According to HSE03, CaLaTeSe [R3m] has an average DOS within approximately ±0.2 eV of the Fermi level of 0.399 states/eV per atom and an average electron speed at the Fermi level of 5.662 10⁵ m/s.

According to GGA-PBEsol, LuTaGe4 [Amm2] (remark: doubtful: it relaxed to a cell whose proportions differ from the given one's by over 8%) has an average DOS within approximately ±0.2 eV of the Fermi level of 0.282 states/eV per atom, a modulus of rigidity (Hill average) of 70.36 GPa, a polycrystalline Young's modulus (Hill) of 174.2 GPa, a Poisson's ratio (Voigt–Reuss–Hill average) of 0.238, a vL (polycrystal) of 4.482 km s⁻¹ and an aggregate shear-wave velocity VS of 2.629 km s⁻¹.

At the TM level, Zr2CuB2 [Cmmm] shows an average DOS within approximately ±0.2 eV of the Fermi level of 0.486 states/eV per atom.

At the HISS level, NbTi2C2 [R-3m] shows an average DOS within approximately ±0.2 eV of the Fermi level of 0.559 states/eV per atom.

At the GGA-PBEsol level, AgCu5 [P4/mmm] (+1.5% axial strain in the [110] direction) shows an average DOS within approximately ±0.2 eV of the Fermi level of 0.302 states/eV per atom, an elastic strain energy of 0.839 meV/atom and a uniaxial normal stress (compression negative) of 1.196 GPa.

According to LDA (VWN), Ga2PSb [C2/m] has an average DOS within approximately ±0.2 eV of the Fermi level of 0.419 states/eV per atom and an average electron speed at the Fermi level of 9.411 10⁵ m/s.

According to LDA, TaPt2 [Immm] (applied [100]–[010] shear of +3.6%) has an average DOS within approximately ±0.2 eV of the Fermi level of 0.499 states/eV per atom, an average electron speed at the Fermi level of 6.360 10⁵ m/s, an elastic strain energy of 10.54 meV/atom and a shear stress of 6.097 GPa.

According to r²SCAN, YTiPtPd [F-43m] (on the lattice of YScPtPd) has an average DOS within approximately ±0.2 eV of the Fermi level of 1.138 states/eV per atom and an average electron speed at the Fermi level of 3.094 10⁵ m/s.

At the GGA-PBEsol level, SbGa2B2P5 [R3m] (pressure: 1.5 GPa) shows an average DOS within approximately ±0.2 eV of the Fermi level of 0.234 states/eV per atom.

According to SCAN+rVV10, MnHfN2 [P3m1] (remark: doubtful: a missing or small moment may come from starting with too little spin, or none) has an average DOS within approximately ±0.2 eV of the Fermi level of 0.491 states/eV per atom and an average electron speed at the Fermi level of 3.470 10⁵ m/s.

According to r2SCAN+D4, SrZn2GaSi [I4mm] (+2.4% axial strain in the [100] direction) has an average DOS within approximately ±0.2 eV of the Fermi level of 0.240 states/eV per atom, an elastic strain energy of 3.671 meV/atom and a uniaxial normal stress (compression negative) of 2.641 GPa.

According to r2SCAN+SOC, ZnSnBi2 [I-42d] (+0.75% axial strain in the [001] direction) has an average DOS within approximately ±0.2 eV of the Fermi level of 0.115 states/eV per atom, an elastic strain energy of 0.204 meV/atom and a uniaxial normal stress (compression negative) of 0.245 GPa.

At the GGA-PBEsol level, ZrTiGe [I4/mmm] shows an average DOS within approximately ±0.2 eV of the Fermi level of 0.912 states/eV per atom, a modulus of rigidity (Hill average) of 67.51 GPa, a polycrystalline Young's modulus (Hill) of 173.9 GPa, a stiffness matrix element C11 of 183.1 GPa, a stiffness matrix element C12 of 135.6 GPa and a stiffness matrix element C13 of 77.98 GPa.

According to HSE, YZrInGa [P4mm] has an average DOS within approximately ±0.2 eV of the Fermi level of 0.652 states/eV per atom.

According to GGA-PBEsol, ZrPd5Ga [P4/mmm] has an average DOS within approximately ±0.2 eV of the Fermi level of 0.173 states/eV per atom, a modulus of rigidity (Hill average) of 71.85 GPa, a polycrystalline Young's modulus (Hill) of 189.6 GPa, a stiffness matrix element C11 of 249.6 GPa, a stiffness matrix element C12 of 140.9 GPa and a stiffness matrix element C13 of 139.7 GPa.

According to r²SCAN, Ag9Cu [P4/mmm] has an average DOS within approximately ±0.2 eV of the Fermi level of 0.248 states/eV per atom.